Calculated properties

| Compound | Case | Functional | Remark | ΔΦ_B,n (> 0 when the effective work function increases) [eV] |
|---|---|---|---|---|
| H substituting for O in a TiN(001)/monoclinic ZrO2(010)/TiN(001) stack carrying 5.5 extra O atoms per nm² | distance to the outermost electrode plane 2.0 Å, interface 1, neighbours: 1 Ti, 2 Zr, sheet density 9.2×10¹³ cm⁻² | r²SCAN | one site in one model; the defect moves or rebonds away from this site; includes another atom's leaving its site; includes a wider rearrangement of the stack; only its sign was checked against measurements | -0.07 |
| interstitial H in a stack of amorphous Ta2O5 between TiN(001) electrodes with 5.2 more O per nm² | 2.4 Å from the electrode's outer plane at interface 1, 8.6×10¹³ per cm² | LAK | one site in one model; only its sign was checked against measurements | -0.12 |
| Al on Mo's site in a stack of monoclinic HfO2(010) between Mo(110) electrodes with 5.6 more O per nm² | topmost electrode plane facing the oxide at interface 1, 9 Mo + 2 O ligands, N_s = 9.4×10¹³ cm⁻² | GGA-PBEsol | one site in one model; only its sign was checked against measurements | -0.02 |
| N on O's site in a stack of monoclinic HfO2(010) between TiN(001) electrodes with 7.5 more O per nm² | 1.5 Å from the electrode's outer plane at interface 1, at a site bonded to 1 Hf + 1 Ti, 9.4×10¹³ per cm² | r²SCAN | one site in one model; includes a wider rearrangement of the stack; only its sign was checked against measurements | 0.05 |
| interstitial O in a heterostructure of monoclinic HfO2(001) between TaC(001) electrodes | located in the electrode at a distance of 3.9 Å from interface #2, areal concentration 7.5×10¹³ cm⁻² | GGA-PBEsol | one site in one model; only its sign was checked against measurements | 0.00 |
| a Mo vacancy in a stack of amorphous Al2O3 between Mo(110) electrodes with 6.2 more O per nm² | 4.4 Å inside the electrode from interface 1, at a site bonded to 14 Mo, 8.9×10¹³ per cm² | GGA-PBEsol | one site in one model; only its sign was checked against measurements | 0.01 |
| interstitial Cl in a stack of amorphous SiO2 sandwiched between Ru(0001) electrodes, with an excess of 1.1 O per nm² | distance to the outermost electrode plane 1.9 Å, interface 1, sheet density 10.5×10¹³ cm⁻² | LAK | one site in one model; only its sign was checked against measurements | -0.02 |
| Al in place of Si in the a-SiO2 stack between TiN(001) electrodes, with an added 1.7 O/nm² | distance to the outermost electrode plane 2.1 Å, interface 1, neighbours: 1 N, 3 O, sheet density 8.6×10¹³ cm⁻² | HSE | one site in one model; only its sign was checked against measurements | 0.31 |
| interstitial O in a stack of amorphous HfO2 between TaN(001) electrodes | 2.1 Å from the electrode's outer plane at interface 1, 8.0×10¹³ per cm² | GGA-PBEsol | one site in one model; only its sign was checked against measurements | -0.03 |
| interstitial O in a stack of amorphous Al2O3 between TiN(001) electrodes with 5.2 more O per nm² | 1.7 Å from the electrode's outer plane at interface 1, 8.6×10¹³ per cm² | HSE | one site in one model; the defect moves or rebonds away from this site; includes another atom's leaving its site; includes a wider rearrangement of the stack; only its sign was checked against measurements | -0.54 |
| Al on Si's site in a stack of amorphous SiO2 between Mo(110) electrodes with 1.8 more O per nm² | 3.2 Å from the electrode's outer plane at interface 1, in the amorphous SiO2, at a site bonded to 4 O, 8.9×10¹³ per cm² | r²SCAN | one site in one model; includes a wider rearrangement of the stack; only its sign was checked against measurements | 0.25 |
| substitutional La_Hf in the Ti3AlC(001)-electrode/a-HfO2/Ti3AlC(001)-electrode stack | distance to the outermost electrode plane 2.7 Å, interface 1, neighbours: 1 Al, 5 O, sheet density 7.2×10¹³ cm⁻² | r²SCAN | one site in one model; the oxide holds a little charge at the Fermi level; only its sign was checked against measurements | 0.11 |
| N vacancy in a TaN(001)/amorphous Al2O3/TaN(001) stack | 4.4 Å into the electrode, measured from interface 1, bonded to 6×Ta, 8.0×10¹³/cm² | LAK | one site in one model; includes a wider rearrangement of the stack; only its sign was checked against measurements | 0.05 |
| Al on N's site in a stack of amorphous HfO2 and amorphous SiO2 between TiN(001) electrodes with 1.7 more O per nm² | 2.3 Å from the electrode's outer plane at interface 1 (with the amorphous HfO2), at a site bonded to 5 Ti, 8.6×10¹³ per cm² | GGA-PBEsol | one site in one model; the defect moves or rebonds away from this site; includes another atom's leaving its site; includes a wider rearrangement of the stack; only its sign was checked against measurements | -0.21 |
| substitutional N at the O site in orthorhombic Hf0.5Zr0.5O2 between TiN(111) electrodes with an excess of 5.6 O per nm² | in Hf0.5Zr0.5O2 (orthorhombic), d = 4.0 Å from the outer electrode plane at interface 1, bonded neighbors 2 Hf + 1 Zr, 6.3x10^13 cm^-2 | HSE | one site in one model; run without spin; only its sign was checked against measurements | 0.22 |
| interstitial O in a stack of amorphous SiO2 between TaN(001) electrodes with 4.0 more O per nm² | 2.1 Å from the electrode's outer plane at interface 2, 8.0×10¹³ per cm² | LAK | one site in one model; only its sign was checked against measurements | 0.22 |
| Cl_O in the W(110)/a-SiO2/W(110) stack with 1.8 excess O per nm² | distance to the outermost electrode plane 2.2 Å, interface 1, neighbours: 1 Si, 2 W, sheet density 8.8×10¹³ cm⁻² | r²SCAN | one site in one model; the defect moves or rebonds away from this site; only its sign was checked against measurements | 0.15 |
| substitutional Si at the Hf site in amorphous HfO2 between two Pt(111) electrodes | interface #1, 3.2 Å from the electrode's outermost atomic layer, in amorphous HfO2, CN = 6 (O), 9.9×10¹³/cm² | GGA-PBEsol | one site in one model; another form of the defect shifts it differently; only its sign was checked against measurements | 0.43 |
| substitutional N at the O site in amorphous ZrO2 between two Pt(111) electrodes | distance to the outermost electrode plane 1.0 Å, interface 1, neighbours: 1 Pt, 3 Zr, sheet density 9.9×10¹³ cm⁻² | GGA-PBEsol | one site in one model; the defect moves or rebonds away from this site; includes a wider rearrangement of the stack; another form of the defect shifts it differently; only its sign was checked against measurements | -0.10 |
| Cl on O's site in a stack of amorphous HfO2 between W(110) electrodes with 6.2 more O per nm² | 1.6 Å from the electrode's outer plane at interface 1, at a site bonded to 1 Hf + 2 W, 8.8×10¹³ per cm² | HSE | one site in one model; includes a wider rearrangement of the stack; only its sign was checked against measurements | -0.13 |
| H on O's site in a stack of amorphous HfO2 between Ru(0001) electrodes | 1.0 Å from the electrode's outer plane at interface 1, at a site bonded to 3 Hf + 1 Ru, 10.5×10¹³ per cm² | GGA-PBEsol | one site in one model; the defect moves or rebonds away from this site; only its sign was checked against measurements | -0.17 |
| C on O's site in a stack of orthorhombic Hf0.5Zr0.5O2 between W(001) electrodes | in the electrode's outer plane at interface 1, at a site bonded to 2 Hf + 1 W, 7.5×10¹³ per cm² | GGA-PBEsol | one site in one model; the defect moves or rebonds away from this site; the oxide holds a little charge at the Fermi level; only its sign was checked against measurements | 0.02 |
| interstitial N in a stack with an a-Al2O3 dielectric and Ru(0001) top and bottom electrodes | distance to the outermost electrode plane 1.1 Å, interface 1, sheet density 10.5×10¹³ cm⁻² | HSE | one site in one model; run without spin; only its sign was checked against measurements | -0.02 |